DFT results

1. gas-phase dissociative electron attachment e⁻ + SiF2(OiPr) → SiF2 + OiPr⁻: CCSD(T)//ωB97X-D3(BJ) (remark: not checked against measurements) thermochemical threshold energy at 0 K 1.14 eV